Calculations on CdAlSiP<sub>3</sub>(001) surface (P2<sub>1</sub>) with r2SCAN+rVV10 yield a γ<sub>surf</sub> of 0.9 J/m^2. With DFT (r2SCAN), we obtain for Ca<sub>2</sub>Zr<sub>3</sub>Ta<sub>4</sub>C<sub>8</sub> (P-3m1) a ΔE<sub>f</sub> of -0.7 eV per atom. Calculations on Fe<sub>7</sub>Co(321) surface (Im-3m) with DFT (r2SCAN) yield a γ<sub>surf</sub> of 2.7 J/m^2. Calculations on interstitial C in ScHf5Pd16Si7 (I4mm) with DFT (r2SCAN) yield a binding energy (BE) of one additional C atom of 1.61 eV, a volume change on inserting one C atom of -0.3 Å3 and a total magnetic moment of the cell with one extra C atom relative to the pristine cell of 0.00 Bohr magnetons. With r2SCANh, we obtain for CaLaO<sub>2</sub> (R-3m) a calculated energy band gap of 0.0 eV. Calculations on CaBe<sub>11</sub>Se<sub>12</sub> (P-31m) with hybrid DFT (HSE06) yield a volume per atom of 16 Å³ per atom. Calculations on the (001) surface of Mg13Ni4VO18 (C2/m) with r2SCAN+U yield an adsorption energy for H<sub>2</sub>O bound to a cationic metal or metalloid centre of -0.67 eV, an adsorption energy for CO bound to a cationic metal or metalloid centre of -1.26 eV and an adsorption energy difference (CO minus H<sub>2</sub>O) at a metal or metalloid cation site of -0.60 eV. Calculations on CaPd<sub>9</sub>Hg<sub>2</sub>(111) surface (Fmmm) with DFT (r2SCAN) yield an electron work function of 3.9 eV. Calculations on AuHg<sub>2</sub>(10-10) surface (P6<sub>3</sub>/mmc) with r2SCAN+rVV10 (remark: perhaps lowered by a distortion) yield a γ<sub>surf</sub> of 0.5 J/m^2. Calculations on the (0001) surface of Ta2Pd2C (P-3m1) with DFT (r2SCAN) yield a γ<sub>surf</sub> of 1.1 J/m^2. With r2SCAN+rVV10, we obtain for Bi2Te3-type In<sub>2</sub>Te<sub>3</sub> a compression modulus of 35 GPa. With DFT (r2SCAN), we obtain for WRu<sub>2</sub>Os (Cmcm) a compression modulus of 355 GPa. Calculations on La<sub>3</sub>MnSi<sub>5</sub> (Imma) with DFT (r2SCAN) yield a ρ<sub>calc</sub> of 5.14 g cm⁻³, a ΔE vs. competing phases of 29 meV/atom, a crystal binding energy relative to isolated atoms of 4.96 eV per atom and a density of states at the Fermi level of 0.47 per eV per atom. Calculations on NiRu<sub>4</sub>Cu<sub>3</sub>H<sub>2</sub> (P3m1) with DFT (r2SCAN) yield a ρ<sub>calc</sub> of 10.18 g cm⁻³, a ΔE vs. competing phases of 102 meV/atom, a crystal binding energy relative to isolated atoms of 4.52 eV per atom and a density of states at the Fermi level of 0.64 per eV per atom. Calculations on Ta<sub>11</sub>ReGe<sub>24</sub> (C222) with DFT (r2SCAN) yield a shear modulus of 118 GPa and a Young modulus of 286 GPa. With r2SCAN+rVV10, with faces that a learned potential relaxed and DFT didn't, we obtain for Ge<sub>15</sub>P<sub>8</sub>Te<sub>4</sub> (Pm-3n) (face: (1 0 0)) an E<sub>form</sub> of a 5 nm particle from MLFF-relaxed slabs not re-relaxed in DFT of 0.104 eV per atom. With hybrid DFT (HSE06), we obtain for Cd2In2Se5 (R3m) a calculated energy band gap of 0.6 eV. With the study of a defect in DD-RSH-CAM (with r2SCAN's lattice and size correction), we obtain for a H<sub>i</sub> center in LiMgCdGaO<sub>4</sub> (Pc) a DD-RSH-CAM donor level of H<sub>i</sub> below the conduction band minimum of 0.19 eV, a DD-RSH-CAM acceptor transition level of the defect relative to the valence band maximum of 5.38 eV, a min(E<sub>T</sub> − E<sub>V</sub>, E<sub>C</sub> − E<sub>T</sub>) for the deepest defect level in DD-RSH-CAM of 0.19 eV and an E<sub>f</sub>(H_i⁺) at the VBM (DD-RSH-CAM, relative to H<sub>2</sub> gas) of -3.35 eV. With DFT (r2SCAN), we obtain for ordered Ba<sub>0.1</sub>Ca<sub>0.9</sub>Ir<sub>2</sub> (R-3m) a ρ<sub>calc</sub> of 13.37 g cm⁻³, a ΔE vs. competing phases of 33 meV/atom, a crystal binding energy relative to isolated atoms of 5.94 eV per atom and a density of states at the Fermi level of 0.74 per eV per atom. Calculations on Nb35WN18 (Cm) with DFT (r2SCAN) yield a volume per atom of 13 Å³ per atom. Calculations on CaNi<sub>2</sub>Si<sub>2</sub> (I4/mmm) with DFT (r2SCAN) yield a volume per atom of 15 Å³ per atom. With derived from HSE06, and from the study of self-trapping (r2SCAN+rVV10, with the carrier's self-interaction removed), with any spin-orbit correction, we obtain for Ge<sub>5</sub>NbOF<sub>15</sub> (P1) a calculated bandgap with any SOC correction, minus the depth of the hole polaron level of 1.38 eV. Calculations on KLi<sub>5</sub>Nb<sub>6</sub>O<sub>12</sub> (P6<sub>3</sub>/mmc) with hybrid DFT (HSE06) yield a calculated E<sub>g</sub>^dir of 2.37 eV. Calculations on CdIn<sub>2</sub>N<sub>2</sub> (P6<sub>3</sub>/mmc) with DFT (r2SCAN) yield a ρ<sub>calc</sub> of 7.67 g cm⁻³, a crystal binding energy relative to isolated atoms of 2.95 eV per atom and a density of states at the Fermi level of 0.014 per eV per atom. With hybrid DFT (HSE06), we obtain for Al39AsP40 (Cm) a calculated energy band gap of 1.9 eV. With DFT (r2SCAN), we obtain for interstitial H in TiVMoN3 (R3) a binding energy (BE) of one additional H atom of -0.97 eV. Calculations on La<sub>3</sub>Ni<sub>2</sub>PtAl<sub>3</sub>(20-21) surface (P-62m) (spin polarisation off) with DFT (r2SCAN) yield a γ<sub>surf</sub> of 1.1 J/m^2. With DFT (r2SCAN), we obtain for RbCu2VSeS3 (Ama2) a calculated energy band gap of 1.2 eV. With DFT (r2SCAN), we obtain for BaAu4In4 (P42/nmc) a ρ<sub>calc</sub> of 10.37 g cm⁻³, a ΔE vs. competing phases of 17 meV/atom, a crystal binding energy relative to isolated atoms of 3.31 eV per atom and a density of states at the Fermi level of 0.43 per eV per atom. With r2SCAN+rVV10, we obtain for B3ON2F (Pnma) a magnetization M of 0.0 μB/atom. With r2SCAN+U, we obtain for Cr<sub>7</sub>IrNb<sub>8</sub>O<sub>32</sub> (P-1) a calculated energy band gap of 1.0 eV. With hybrid DFT (HSE06), we obtain for SrBe(PO4)(OH) (P21/c) a calculated energy band gap of 7.5 eV.